Formula & Space group & Case & Theory & Remark & Result \\
\hline
AlAsGaN & P3m1 & - & DFT (PBEsol) & doubtful & density of states within about 0.2 eV of the Fermi energy 0.144 states/eV per atom; Fermi velocity averaged over the Fermi surface 4.380 10⁵ m/s \\
Cd$_{2}$STe & R-3m & - & DFT (PBEsol) & - & density of states within about 0.2 eV of the Fermi energy 0.272 states/eV per atom; Fermi velocity averaged over the Fermi surface 4.880 10⁵ m/s \\
Al$_{2}$Zr & Fddd & - & DFT (LDA) & - & density of states within about 0.2 eV of the Fermi energy 0.847 states/eV per atom \\
HfS$_{3}$SeTa & P3m1 & -1.5% [1-100] uniaxial strain & PBE+D3(BJ) & - & density of states within about 0.2 eV of the Fermi energy 0.357 states/eV per atom; strain energy per atom 1.957 meV atom⁻¹; uniaxial stress (tension positive) -2.095 GPa \\
IPPt$_{8}$ & P-4 & - & DFT (r2SCAN) & - & density of states within about 0.2 eV of the Fermi energy 0.405 states/eV per atom \\
Be$_{2}$Ge$_{2}$Pb & P4/nmm & +3% [100] uniaxial strain & DFT (PBEsol) & doubtful: the k-mesh, or the interpolation on it, may be too coarse & density of states within about 0.2 eV of the Fermi energy 0.232 states/eV per atom \\
TaSi4C5 & P3m1 & +1.5% biaxial strain in the (0001) plane & r2SCAN+rVV10 & - & density of states within about 0.2 eV of the Fermi energy 0.233 states/eV per atom \\
MoNbSe$_{6}$V$_{2}$ & R3 & - & DFT (PBEsol) & doubtful & density of states within about 0.2 eV of the Fermi energy 0.688 states/eV per atom; spin polarisation near the Fermi level 20.44 %; max. atomic spin moment m$_{s}$ 1.254 μ_B \\
hcp Ru & P63/mmc & - & DFT (LDA) & - & density of states within about 0.2 eV of the Fermi energy 0.771 states/eV per atom \\
Al$_{2}$O$_{6}$TiY & P-3m1 & shear strain of +4.5% between the [1-100] and [0001] directions & DFT (PBE) & doubtful: the average over energy may be far from the value at the Fermi level itself, and can even change the other way & density of states within about 0.2 eV of the Fermi energy 0.264 states/eV per atom \\
HfNiSi$_{4}$Ti$_{2}$ & Pm & +1.5% equibiaxial strain in (100), other strain components zero & SCAN & - & density of states within about 0.2 eV of the Fermi energy 0.538 states/eV per atom \\
N$_{5}$Nb$_{3}$TaV & Cm & biaxially strained by -2.4% in the (001) plane & DFT (PBEsol) & - & density of states within about 0.2 eV of the Fermi energy 0.133 states/eV per atom; strain energy per atom 28.67 meV atom⁻¹; mean in-plane stress σ$_{∥}$ (positive = tensile) -19.28 GPa \\